At the RPBE//rev-vdW-DF2 level, RhCl(PF₃)₂* + H* → Rh(PF₃)₂* + HCl* on Rh(111) (12.7 H/nm² precoverage) (cell cross-section 1.57 nm^2) (remark: the clean surface's cell may differ in width; the clean surface's value is doubtful) shows an energy of the transition state less that on the clean surface, both relative to the gas of 0.22 eV. At the rev-vdW-DF2 level, the reaction Ru(dmbd)(CO)3* → Ru(CH3C(CH)C(CH2)CH3)(CO)3* + H* on Ru(0001) precovered with 7.5 NH per nm² (1.59 nm² cell, dmbd: 2,3-dimethylbutadiene) (remark: this method missed its lab check on clean surfaces' barriers; it binds differently on the clean surface) shows an energy of the transition state less that on the clean surface, both relative to the gas of 1.61 eV. At the optB88-vdW//rev-vdW-DF2 level, the reaction Ni(acac)* → Ni* + acac* on Al/Ni-terminated NiAl(110) precovered with 12.8 Al per nm² (0.94 nm² cell, acac: acetylacetonate) (remark: the same calculation in rev-vdW-DF2 missed its lab check on clean surfaces' barriers; it binds differently on the clean surface) shows an energy of the transition state less that on the clean surface, both relative to the gas of -2.21 eV. According to rev-vdW-DF2, the reaction MoF6* + Si* → MoF5* + SiF* on Mo(110) precovered with 10.7 Si per nm² (1.12 nm² cell) (remark: this method missed its lab check on clean surfaces' barriers; the surface itself rearranges; only an estimate, as no saddle converged; the clean surface's value is doubtful; further bonds break past the saddle) has an energy of the transition state less that on the clean surface, both relative to the gas of 1.00 eV. According to rev-vdW-DF2, the reaction Ir(MeCp)(chd)* + O* → Ir(cyclo[CH2CHCHCHCHCH])(MeCp)* + OH* on Ir(111) precovered with 5.0 O per nm² (1.61 nm² cell, chd: 1,3-cyclohexadiene) (remark: this method missed its lab check on clean surfaces' barriers; the clean surface's cell may differ in width) has an energy of the transition state less that on the clean surface, both relative to the gas of -0.03 eV. At the r²SCAN+rVV10//rev-vdW-DF2 level, Br transfer to the surface (SiH₃Br* → SiH₃* + Br*) on the Si-terminated C54-TiSi₂(111) slab with a preadsorbed Si adlayer of 17.6 atoms nm⁻² (cell cross-section 1.36 nm^2) (remark: the same calculation in rev-vdW-DF2 missed its lab check on clean surfaces' barriers; the layer has a lower arrangement that the search missed; the surface itself rearranges; counts from the reactant's rearranged layer; the search may have missed a lower arrangement of the layer; the clean surface's value is doubtful; it binds differently on the clean surface) shows an energy of the transition state less that on the clean surface, both relative to the gas of 0.31 eV. According to optB88-vdW//rev-vdW-DF2, bond scission in (CH₃)₃CN* giving CH₃C(CH₂)(CH₃)N* + H* on Si-terminated tetragonal MoSi₂(112) after adsorption of an additional 16.9 Si atoms nm⁻² (cell cross-section 1.24 nm^2) (remark: the same calculation in rev-vdW-DF2 missed its lab check on clean surfaces' barriers; the layer has a lower arrangement that the search missed; the surface itself rearranges; counts from the reactant's rearranged layer) has an energy of the transition state less that on the clean surface, both relative to the gas of -0.30 eV. At the optB88-vdW//rev-vdW-DF2 level, SiH₂Cl₂* → SiHCl₂* + H* on Si-precovered Ni/Si-terminated NiSi(111) (2.6 Si/nm²) (cell cross-section 1.16 nm^2) (remark: the same calculation in rev-vdW-DF2 missed its lab check on clean surfaces' barriers; it binds differently on the clean surface) shows an energy of the transition state less that on the clean surface, both relative to the gas of 0.13 eV. According to optB88-vdW//rev-vdW-DF2, SiH₄* dissociation to SiH₃* and H* on the Co/Si-terminated CoSi(100) surface at a preadsorbed Cl coverage of 8.5 nm⁻² (cell cross-section 1.17 nm^2) (remark: the same calculation in rev-vdW-DF2 missed its lab check on clean surfaces' barriers; the surface itself rearranges; it binds differently on the clean surface; the clean surface's value is doubtful) has an energy of the transition state less that on the clean surface, both relative to the gas of 1.69 eV. According to rev-vdW-DF2, the surface reaction SiH₄(a) → SiH₃(a) + H(a) on the Si termination of CoSi₂(111) in the presence of 16.1 preadsorbed Si atoms per nm² (cell cross-section 1.12 nm^2) (remark: this method missed its lab check on clean surfaces' barriers; the clean surface's value is doubtful; it binds differently on the clean surface) has an energy of the transition state less that on the clean surface, both relative to the gas of 0.77 eV. At the r²SCAN+rVV10//rev-vdW-DF2 level, the reaction Cu(dmap)2* → Cu(CH3N(CH3)CH2CH(CH2)O)(dmap)* + H* on Al-terminated θ-CuAl2(001) precovered with 3.8 CH3 per nm² (1.83 nm² cell, dmap: 1-dimethylamino-2-propoxide) (remark: the same calculation in rev-vdW-DF2 missed its lab check on clean surfaces' barriers; the surface itself rearranges; the layer rearranges into a higher form than its reference, and a lower one may exist; the search may have missed a lower arrangement of the layer; it binds differently on the clean surface) shows an energy of the transition state less that on the clean surface, both relative to the gas of -0.26 eV. According to rev-vdW-DF2, the reaction NbCp(CO)4* → Nb(cyclo[CCHCHCHCH])(CO)4* + H* on Si-terminated NbSi2(10-12) precovered with 15.6 Nb per nm² (2.05 nm² cell) (remark: this method missed its lab check on clean surfaces' barriers; the barrier may be too high, as the path starts above the reactants' lowest state; the clean surface was searched harder than the layer; the clean surface's value is doubtful) has an energy of the transition state less that on the clean surface, both relative to the gas of -6.20 eV.